near-interface O dangling bond bonded to three Hf for a-HfO$_2$ on 1L-WS$_2$, 1.8 Å into the amorphous HfO2 from interface 1, total charge 0, reaction: O-H + H′2 → O-H′ + HH′ | r2SCAN+rVV10 + harmonic transition-state theory (remark: one path at one site in one model; an end point may not be fully relaxed; more than one step, with one saddle converged; only H's modes are counted; no tunnelling; not checked against measurements) | k$_f$,H/k$_f$,D at 125 °C: 3.0 | k$_f$,H/k$_f$,D at 400 °C: 2.5
normal Si-Si bond close to the SiO$_2$/Si$_{0.25}$Ge$_{0.75}$(001) interface, with the Si$_{0.25}$Ge$_{0.75}$ relaxed, 0.7 Å into the Si0.25Ge0.75 from interface 2, total charge 0, reaction: Si-Si + HF → Si-F + H-Si | r2SCAN + harmonic transition-state theory (remark: one path at one site in one model; an end point may not be fully relaxed; only H's modes are counted; no tunnelling; not checked against measurements) | k$_f$,H/k$_f$,D at 125 °C: 4.5 | k$_f$,H/k$_f$,D at 400 °C: 2.6 | KIE (k$_H$/k$_D$) of the reverse reaction at 125 °C: 2.2 | KIE (k$_H$/k$_D$) of the reverse reaction at 400 °C: 1.7
a Si dangling bond (backed by one Ge, one O and one Si) near the interface of SiO2 on Si0.5Ge0.5(001) strained to Si, 0.7 Å into the Si0.5Ge0.5 from interface 2, total charge 0, reaction: Si-H + HF → Si-F + H2 | r2SCAN + harmonic transition-state theory (remark: one path at one site in one model; only H's modes are counted; no tunnelling; not checked against measurements) | k$_f$,H/k$_f$,D at 125 °C: 3.2 | k$_f$,H/k$_f$,D at 400 °C: 2.2
•Ge≡Ge3 defect near the GeO$_2$/Ge(001) interface, 1.5 Å into the Ge from interface 2, total charge 0, reaction: Ge• + NH3 → Ge-NH2 + H | r2SCAN + harmonic transition-state theory (remark: one path at one site in one model; the bonds that change differ from those named; the released atom ends up bonded, not free; only H's modes are counted, with one too many at the saddle; no tunnelling; not checked against measurements) | k$_f$,H/k$_f$,D at 125 °C: 3.7 | k$_f$,H/k$_f$,D at 400 °C: 1.9
dangling bond on a germanium atom with two Ge and one O nearest neighbors, in the vicinity of the Al$_2$O$_3$/Ge(001) interface, 0.3 Å into the Ge from interface 2, the lower (001) face of Ge against Al2O3, total charge 0, reaction: Ge-H + H′2 → Ge-H′ + HH′ | r2SCAN + harmonic transition-state theory (remark: one path at one site in one model; more than one step, with one saddle converged; only H's modes are counted; no tunnelling; not checked against measurements) | k$_f$,H/k$_f$,D at 125 °C: 2.7 | k$_f$,H/k$_f$,D at 400 °C: 2.3 | KIE (k$_H$/k$_D$) of the reverse reaction at 125 °C: 2.7 | KIE (k$_H$/k$_D$) of the reverse reaction at 400 °C: 2.3
•C≡C3 dangling-bond defect centered on a top-layer Si site near the SiO$_2$/4H-SiC{0001} interface (model 4), 0.9 Å into the 4H-SiC from interface 1, the Si face, (0001), of 4H-SiC against SiO2, total charge 0, reaction: C-Cl + H2O → C-OH + HCl | r2SCAN + harmonic transition-state theory (remark: one path at one site in one model; an end point may not be fully relaxed; the path dips below its start; only H's modes are counted, with one too many at the saddle; no tunnelling; not checked against measurements) | k$_f$,H/k$_f$,D at 125 °C: 1.3 | k$_f$,H/k$_f$,D at 400 °C: 1.2
Si₂Ge-back-bonded Ge dangling bond near the interface of SiO$_2$ with strain-free Si$_{0.75}$Ge$_{0.25}$(001), 0.9 Å into the Si0.75Ge0.25 from interface 1, total charge 0, reaction: Ge• + HF → Ge-F + H | r2SCAN + harmonic transition-state theory (remark: one path at one site in one model; the released atom ends up bonded, not free; only H's modes are counted; no tunnelling; not checked against measurements) | k$_f$,H/k$_f$,D at 125 °C: 6.4 | k$_f$,H/k$_f$,D at 400 °C: 3.1
regular Hf–O bond near the a-HfO$_2$/a-SiO$_2$ interface (model 2), 0.9 Å into the amorphous HfO2 from interface 1, total charge 0, reaction: among the atoms of Hf-O + H2, a step that breaks Hf-O and H-H and forms Hf-O, Hf-H, Hf-O and O-H | r2SCAN + harmonic transition-state theory (remark: one path at one site in one model; a more direct path may be much lower; may include a change elsewhere in the stack; only H's modes are counted; no tunnelling; not checked against measurements) | k$_f$,H/k$_f$,D at 125 °C: 1.3 | k$_f$,H/k$_f$,D at 400 °C: 1.5
N dangling bond bonded to two Si, close to the interface of Si$_3$N$_4$ on (001) Si, 3.0 Å into the amorphous Si3N4 from interface 1, total charge 0, reaction: N-H → bare N + H on a nearby anion | r2SCAN + harmonic transition-state theory (remark: one path at one site in one model; only H's modes are counted; no tunnelling; not checked against measurements) | k$_f$,H/k$_f$,D at 125 °C: 3.3 | k$_f$,H/k$_f$,D at 400 °C: 2.2 | KIE (k$_H$/k$_D$) of the reverse reaction at 125 °C: 3.6 | KIE (k$_H$/k$_D$) of the reverse reaction at 400 °C: 2.3
ordinary bond between two As atoms in the near-interface region of Al$_2$O$_3$ on (001)-oriented, As-terminated In$_{0.5}$Ga$_{0.5}$As, 1.2 Å into the In0.5Ga0.5As from interface 1, the upper As-terminated (001) face of In0.5Ga0.5As against Al2O3, total charge 0, reaction: among the atoms of As-As + NH3, a step that breaks As-Al, O-Al and N-H and forms As-H | r2SCAN + harmonic transition-state theory (remark: one path at one site in one model; a more direct path may be much lower; the reactants have a lower arrangement; only H's modes are counted; no tunnelling; not checked against measurements) | k$_f$,H/k$_f$,D at 125 °C: 5.9 | k$_f$,H/k$_f$,D at 400 °C: 2.9
V_O near the Al$_2$SiO$_5$/GaN(0001) interface, 2.4 Å into the amorphous Al2SiO5 from interface 1, the Ga face, (0001), of GaN against Al2SiO5, total charge 0, reaction: Si-Si + H2 → Si-H + H-Si | r2SCAN + harmonic transition-state theory (remark: one path at one site in one model; the reactants have a lower arrangement; only H's modes are counted; no tunnelling; not checked against measurements) | k$_f$,H/k$_f$,D at 125 °C: 3.8 | k$_f$,H/k$_f$,D at 400 °C: 2.6
a regular O atom near the interface of HfO2 on Si(001), 1.2 Å into the amorphous HfO2 from interface 2, the lower (001) face of Si against HfO2, total charge +1, reaction: H in a bond of the channel → H on the interface's O | r2SCAN + harmonic transition-state theory (remark: one path at one site in one model; the reactants have a lower arrangement; only H's modes are counted; no tunnelling; not checked against measurements) | k$_f$,H/k$_f$,D at 125 °C: 2.2 | k$_f$,H/k$_f$,D at 400 °C: 1.7